First-principles data

Crystal, Symmetry, Case, Functional, Remark, Result, experimental value
Al4CO4, Cmc21, +0.5% uniaxial strain along [100], DFT-PBEsol, -, strong optical absorption onset E_onset at 10 μm⁻¹ 5.046 eV; reflectance R at λ = 589 nm 9.962 %; n(589 nm) 1.922; imaginary refractive index (589 nm) 0.000; n(193 nm) 2.358; imaginary refractive index (193 nm) 0.799, "unstrained Al4CO4 (orthorhombic): refractive index 2.01 (at 589 nm, greatest principal value)"
ordered MoS0.5Se1.5, P-1, -, DFT (LDA), doubtful: it includes the strain energy of another functional's geometry, relative energy E_rel (reference: Pm ordering) -0.369 meV atom⁻¹, -
Au5Zn3, P4/mmm, at 5 GPa, optPBE-vdW, -, DOS near E_F (about ±0.2 eV) 0.245 states/eV per atom, -
Au-Cu-Bi compound Au4CuBi4, I-42m, at a pressure of 4 GPa, DFT-r2SCAN, -, change in cell volume -4.209 %, -
Li2CdSiSe2Te2, Fmm2, -, DFT-PBEsol, doubtful, hole effective mass (harmonic mean over directions) 0.667 m_e, -
W-Cu-Al compound WCuAl, Imma, -, DFT-r2SCAN, -, DOS near E_F (about ±0.2 eV) 0.280 states/eV per atom, -
AgBSe2, C2/c, -, DFT-r2SCAN, -, effective mass of electrons 0.43 m_e, -
CoPd2Zn, P4mm, "+1.5% biaxial strain in the (001) plane, other dimensions held", DFT-r2SCAN, -, DOS near E_F (about ±0.2 eV) 0.561 states/eV per atom; mean Fermi velocity ⟨v_F⟩ 4.084 10⁵ m/s; near-E_F spin polarization -33.11 %; maximum site-projected spin moment 1.983 μB; atomic orbital magnetic moment (most magnetic element) 0.100 μB; elastic strain energy 6.876 meV atom⁻¹, -
CrZn12, Im-3, -, DFT-HSE06, not the ground state, net magnetic moment μ 0.3 Bohr magnetons per atom, -
CuN3, I41/amd, at 2 GPa, r2SCAN+rVV10, -, change in cell volume -5.203 %, -
Mn-Ir-Cu-Zn compound MnIrCuZn, F-43m, -, v2-sregTM, not the ground state, calculated band gap 0.0 eV, -
Pd-Al compound Pd3Al, I4/mmm, -, EAM (force field), doubtful: it relaxed to a cell whose proportions differ from the given one's by over 8%, mean atomic volume 15 A^3/atom, -
MgTiN2 (magnesium titanium nitride), I41/amd, -, DFT-HSE06, -, calculated band gap 0.8 eV, -
Mg2Ge2P3As, C2, -, DFT-r2SCAN, -, E_form -0.4 eV per atom, -
LiIn3P2Te2, P-4m2, -, DFT-PBEsol, doubtful, lattice constant c 12.48 Å; avg. NN distance at the Li site (4 neighbors) 2.694 Å, -
In2B2As3P, Fmm2, -, PET-OMat-S (machine-learned potential), -, K_0 78 GPa, -